DFT results

Task: estimate the PBE+U result for rhombohedral ScBi2FeO6 in R3, #146 (remark: not the ground state).
Answer: net magnetic moment μ 0.50 μB per atom

Q: What does GGA-PBE give for the rhombohedral NiFe(11-20) surface in R-3m, #166 (d_slab = 8.8 Å)?
A: The net magnetic moment μ is 1.75 μB per atom.

Task: estimate the r2SCAN+rVV10 result for the tetragonal MnFeNi(110) surface in I4mm, #107 (d_slab = 6.9 Å) (remark: not the ground state).
Answer: net magnetic moment μ 2.45 μB per atom

Task: estimate the r²SCAN result for rhombohedral Ni2HfTiO6 in R3, #146.
Answer: net magnetic moment μ 0.40 μB per atom

Task: estimate the GGA-PBEsol result for a two-dimensional (2D) nanosheet of SbVTe3Se.
Answer: net magnetic moment μ 0.16 μB per atom

Q: What does GGA-PBE give for monoclinic Ta3HfMn2Sb2 in Pm, #6?
A: The net magnetic moment μ is 0.35 μB per atom.

Q: What does LDA give for the (10-10) surface of hcp Ni in P63/mmc (17.2 Å film)?
A: The net magnetic moment μ is 0.63 μB per atom.

Task: estimate the GGA-PBE result for the orthorhombic Mn2FeSn(100) surface in Ama2, #40 (d_slab = 4.3 Å).
Answer: net magnetic moment μ 2.33 μB per atom

Q: What does GGA-PBEsol give for a two-dimensional (2D) nanosheet of tetragonal Fe2AsCl in P4mm, #99 (1 layer thick)?
A: The net magnetic moment μ is 1.18 μB per atom.

Task: estimate the GGA-PBEsol result for the rhombohedral CsNdTe2(11-20) surface in R-3m, #166 (d_slab = 4.6 Å) (remark: not the ground state).
Answer: net magnetic moment μ 0.75 μB per atom

Q: What does GGA-PBE give for orthorhombic HfVO4 in Pmc2_1, #26?
A: The net magnetic moment μ is 0.17 μB per atom.

Q: What does WC give for orthorhombic FePdNi in Imm2, #44?
A: The net magnetic moment μ is 1.24 μB per atom.

Q: What does GGA-PBEsol give for tetragonal MnFeNi2 in I-4m2, #119?
A: The net magnetic moment μ is 1.83 μB per atom.

Task: estimate the GGA-PBE result for the rhombohedral MnHgTe2(11-20) surface in R3m, #160 (d_slab = 6.8 Å) (remark: not the ground state).
Answer: net magnetic moment μ 1.24 μB per atom

Task: estimate the LDA result for cubic Co3Au in Pm-3m, #221.
Answer: net magnetic moment μ 1.21 μB per atom

Q: What does GGA-PBEsol give for the tetragonal MnAu4(110) surface in I4/m, #87 (d_slab = 9.1 Å)?
A: The net magnetic moment μ is 0.87 μB per atom.